Calculated properties

amorphous Si₃N₄ with F and NH surface densities of 4.3 and 4.3 nm⁻², respectively, etch step (*N)SiF3 + HF(g) + HF(g) → *NH + HF(g) + SiF4(g) (HF breaking the last Si-N back bond, with a second HF as the proton's relay; once the site has reacted with 2 HF), at the silicon atom originally bound to fluorine at 1.57, 1.57 and 1.58 Å and to nitrogen at 1.68 Å, with the 1.68 Å bond being cleaved, 1.16 nm² slab model | r²SCAN+rVV10 (remark: its edge-sharing tetrahedra may be unusually reactive; one patch of a glass that a learned potential made; one site of one small amorphous model; the reference surface relaxed to a lower form; the surface is metastable, as it has a lower form) | new N-H bond length in the product 1.01 Å